{"formula": "the reactant complex of the gas-phase insertion GaF3 + SiCl2 → Ga(SiCl2F)F2", "case": "singlet", "xc": "ωB97X-D3(BJ)", "Ga-F bond length (bond that breaks during the reaction) [Å]": 1.97, "Ga–F Mayer BO (bond cleaved in the reaction)": 0.42, "r_Ga–Si (bond formed during the reaction) [Å]": 3.09, "Ga-Si Mayer bond order (bond formed by the reaction)": 0.03, "r_Si–F (bond formed during the reaction) [Å]": 1.78, "Si-F Mayer bond order (bond formed by the reaction)": 0.69}
{"formula": "a-In-Ga-Zn-O (In:Ga:Zn = 5:1:6) containing an H_i defect", "case": "q = -1, H–Zn = 1.66 and 1.72 Å, nearest O at 2.71 Å from H", "xc": "r2SCAN", "remark": "a learned potential made the glass; this method's wavenumbers just missed their lab check", "highest harmonic wavenumber of H [cm^-1]": 1538, "Bader net charge on hydrogen [e]": -0.44}
{"formula": "Heusler Rh₂CuSn", "sg": "Fm3̄m, cubic", "xc": "r2SCAN", "remark": "not checked against measurements", "Sn s-orbital share of the PDOS at EF [%]": 1, "PDOS_Sn-p(EF)/ΣPDOS(EF) [%]": 6}
{"formula": "amorphous Al2O3 with 7.2 OH per nm²", "case": "(ethylcyclopentadienyl)(pyrrolyl)ruthenium adsorbed, 1.11 nm² cell", "xc": "ωB97M-V//r2SCAN+rVV10", "remark": "not checked against measurements; one patch of a glass that a learned potential made; the slab has a lower form", "molecular ΔE_ads (negative for binding) [eV]": -2.09}
{"formula": "HfO2", "sg": "Pca21", "case": "Al on Hf's site next to a vacancy of O, in its lowest form at each charge", "xc": "r2SCAN", "remark": "not checked against measurements", "E(0/-) - E_VBM [eV]": 3.66, "∂(ε(0/-1) − E_VBM)/∂P [meV/GPa]": 7, "shift per unit pressure of the (0/-1) trap depth measured from the conduction band edge, EC − ET [meV/GPa]": 4}
{"formula": "H-passivated Si₀.₇₅Ge₀.₂₅(001)-2×1, except at the reaction site, pseudomorphic to Si with −1.0% in-plane strain", "case": "reaction Si2H6(g) → SiH3* + SiH3* (dissociative adsorption) at the two atoms of one dimer (bare Si and bare Si), periodic surface cell, 2.36 nm²", "xc": "rev-vdW-DF2//r2SCAN+rVV10", "remark": "not checked against measurements; one random arrangement of the alloy", "adsorption energy prior to reaction, negative for binding [eV]": -0.41, "energy of the product relative to the separated reactants [eV]": -2.45}
{"formula": "amorphous SiO₂ with a surface OH density of 4.1 nm⁻²", "case": "band of the wag of CH2 bonded to two C (one mode per cell) at the reacting site after the step O-H* + Si(nPr)Cl3 → O-Si(nPr)Cl2* + HCl, supercell cross-section 1.5 nm²", "xc": "PBEsol", "remark": "not checked against measurements; one small patch, and a learned potential made the glass; the product may have lower forms; rough, from few k-points", "in-plane infrared intensity Ix + Iy per cell [km/mol]": 4.1}
{"formula": "bond scission of adsorbed Nb(CH₃)₃Cl that gives Nb(CH₃)₂Cl* and CH₃* on the Si-terminated (101̄2) surface of NbSi₂", "xc": "harmonic transition-state theory on optB88-vdW//rev-vdW-DF2", "remark": "the same calculation in rev-vdW-DF2 missed its lab check on barriers; the surface itself rearranges; the path may rise further; the barrier may be too low, as DFT didn't follow the whole path; only an estimate, as no saddle converged", "common logarithm of the rate constant of the back reaction in s⁻¹ per site, at 300 °C and unit coverages": -0.6}
{"formula": "gas-phase reaction PtMe2(PMe3)2 → PtMe2(PMe3) + PMe3", "xc": "a collision-limit estimate on r2SCAN-D4//PBE0-D3(BJ)", "remark": "not checked against measurements", "upper-bound log10 k(p→∞) at 200 °C, with k in s⁻¹": -0.3, "upper-bound log10 k(p→∞) at 300 °C, with k in s⁻¹": 3.2, "upper-bound log10 k(p→∞) at 400 °C, with k in s⁻¹": 5.7}
{"formula": "indium zinc oxide (amorphous, 5 In per 1 Zn)", "case": "O atom (neighbours In at 2.12 Å (which has 5 O), In at 2.23 Å (6 O), In at 2.40 Å (6 O), In at 2.43 Å (6 O); 1.73 Å from the defect) at an O vacancy holding one H (charge +1; as H on metal; the missing O was bonded to 4 In; nearest metals In at 2.2 Å, In at 2.3 Å, In at 2.5 Å, In at 2.7 Å and Zn at 2.9 Å)", "xc": "LAK on r2SCAN geometries", "remark": "such values missed their lab check; a learned potential made the glass; the sign means little, as η is near 1", "¹⁷O quadrupole coupling constant (C_Q) [MHz]": 1.34, "quadrupolar asymmetry parameter ηQ": 0.63}
{"formula": "substitutional fluorine impurity (F_O) in amorphous In-Ga-Zn-O of composition In:Ga:Zn = 2:1:1", "case": "in place of an O atom that was bonded to four In atoms at 2.10, 2.17, 2.19 and 2.38 Å", "xc": "HSE06 (relaxed in HSE06)", "remark": "a learned potential made the glass; not checked against measurements; one site in one model", "energy of reaction of ½F₂ with the oxygen vacancy of charge 0 to give a filled site of charge +1 (Fermi level at the bottom of the conduction band, negative if energetically favourable) [eV]": -4.20, "energy of reaction of ½F₂ with the oxygen vacancy of charge +2 to give a filled site of charge +1 (Fermi level at the bottom of the conduction band, negative if energetically favourable) [eV]": -4.98}
{"formula": "amorphous InGaZnO4 of low density (5.53 g/cm³)", "case": "Zn atom (bonded to 4 O; 2.45 Å from the defect) at an O vacancy holding one H (charge +1; as H on metal; the missing O was bonded to 3 Ga and 1 Zn; nearest metals Ga at 2.1 Å, Zn at 2.2 Å, Ga at 2.4 Å, Ga at 2.5 Å and Ga at 3.1 Å)", "xc": "r2SCAN", "remark": "such values missed their lab check; a learned potential made the glass; the structure isn't a minimum in HSE06", "zinc-67 quadrupolar coupling C_Q [MHz]": 20.4, "quadrupolar asymmetry parameter ηQ": 0.26}
{"formula": "gaseous tBuBr⁺", "case": "doublet, in loosely held pieces, cation of: tert-butyl bromide", "xc": "ωB97X-D3(BJ)", "zero-point energy [eV]": 3.212}
{"formula": "W at the (11-22)[1-100] symmetric tilt grain boundary in hcp Ru", "case": "1.06 solute atoms per nm²", "xc": "PBEsol", "remark": "the same calculation in r2SCAN missed its lab check", "most negative segregation energy among the sites, from the most stable site in bulk Ru (negative = attractive) [eV]": -0.18}
{"formula": "reaction SiCH3* + H* → CH4* + Si* on Si-terminated tetragonal MoSi2(112) precovered with 14.5 O per nm²", "case": "cell cross-section 1.24 nm^2", "xc": "rev-vdW-DF2", "remark": "not checked against measurements; the surface itself rearranges; the layer rearranges into a higher form than its reference, and a lower one may exist; the layer has a lower arrangement that the search missed; may include a further rebuilding of the surface; the products may have a lower form, or attract", "reaction energy relative to isolated adsorbed species, without coadsorbate interactions [eV]": 1.11}
{"formula": "hydrogenated amorphous silicon carbonitride (a-SiCN:H, 39 at.% H, Si₃₆N₂₂C₂₈H₅₄ cell)", "case": "reaction Si-H + NH3 → Si-NH2 + H2 of one molecule with one Si-H bond, for one typical Si–H bond of length 1.49 Å, with Si bound to 2 H and 2 C and the departing H bound to 1 Si", "xc": "transition-state theory on r2SCAN+rVV10", "remark": "not checked against measurements; the glass is a bond-switching model; may be several orders of magnitude too high; no tunnelling or back reaction", "log10(k/s⁻¹) at 25 °C, with the molecule already next to the bond": -22.2}